Calculated properties

At the HSE level, HfTiMoPd (P4mm) (remark: doubtful: it includes the strain energy of another functional's geometry) shows a ΔHf of -0.48 eV atom⁻¹.
According to OFR2, the Sr-Ca-Pt-Pd compound SrCa₃Pt₂Pd (R3m) (R3m chemical order, 25% hetero-pairs) (remark: doubtful: it includes the strain energy of another functional's geometry) has a ΔHf of -0.71 eV atom⁻¹.
At the WC level, the Sc-Fe-Pd compound Sc₄FePd (P4/mmm) (remark: doubtful: it includes the strain energy of another functional's geometry) shows a ΔHf of -0.34 eV atom⁻¹.
According to HSE, the Ir-Ni-Ag-Al compound IrNiAg₂Al₆ (Amm2) (remark: doubtful: it includes the strain energy of another functional's geometry) has a ΔHf of -0.33 eV atom⁻¹.
At the PBEsol+D3(BJ) level, InAlPSb (P222₁) (remark: doubtful: it includes the strain energy of another functional's geometry) shows a ΔHf of -0.11 eV atom⁻¹.
At the PET-OMAD-S (machine-learned potential) level, indium molybdenum nitride (InMoN₂) (R-3m) shows a ΔHf of -0.03 eV atom⁻¹.
According to GGA-PBEsol, the Sc-Nb-Ru compound ScNbRu (Pmmm) has a ΔHf of -0.26 eV atom⁻¹.
According to PET-OMAD-S+D3(BJ) (machine-learned potential), Ga₆Se₅S (P3m1) has a ΔHf of -0.55 eV atom⁻¹.